DFT results

Q: What does SevenNet-0 (machine-learned potential) give for a (010) slab of HZO (P2_1/m) (3.6 Å slab)?
A: The surface energy is 0.85 J/m2.

Task: estimate the PBE result for a (110) slab of chalcopyrite copper gallium sulfide (5.6 Å slab) (remark: doubtful: it includes the strain energy of another functional's geometry).
Answer: surface energy 0.41 J/m2

Q: What does PBEsol give for a (100) slab of intermetallic RuIr (C2/m) (13.2 Å slab)?
A: The surface energy is 2.78 J/m2.

Task: estimate the LDA result for the (11-20) surface of MgCdZn2O4 (P3m1) (6.6 Å film) (remark: doubtful: it includes the strain energy of another functional's geometry).
Answer: surface energy 1.28 J/m2